DFT results

compound; symmetry; system; functional; mean outward shift of the defect site's first shell of neighbours [Å]; largest shift of a host atom [Å]
GaAlP2; R3m; neutral Ga vacancy, 28-atom cell; PBEsol; -0.156; 0.168